Simulation summary

formula  symmetry  case  functional  calculated energy band gap [eV]
Ru<sub>2</sub>PtAl<sub>3</sub>  P4/mmm  pressurized to 20 GPa  HSE12  0.00